Computed values

Compound & Symmetry & Case & Functional & Remark & ω_max(Γ) [cm-1] \\
\hline
rhombohedral PbHgS2 & R-3m, rhombohedral & - & PET-MAD-S 1.6 (machine-learned potential) & without LO-TO splitting & 238 \\
fluorite-type PtSn2 & - & -2.4% biaxial strain in the (001) plane & LDA & without LO-TO splitting & 159 \\
orthorhombic ThAl & Cmcm, orthorhombic & - & r2SCAN & without LO-TO splitting & 344 \\
cubic Ba4GeBr4 & P-43m, cubic & - & PBE & without LO-TO splitting & 144 \\
rhombohedral CdHgSSe & R3m, rhombohedral & -3% biaxial strain in the (0001) plane, other dimensions held & Stillinger-Weber (force field) & without LO-TO splitting & 362 \\
trigonal Al2AsP & P3m1, trigonal & - & PBEsol & without LO-TO splitting & 413 \\
cubic LiAg3 & Pm-3m, cubic & - & LDA & without LO-TO splitting & 346 \\
ruthenium & - & +0.5% biaxial strain in the (0001) plane & PBEsol & without LO-TO splitting & 268 \\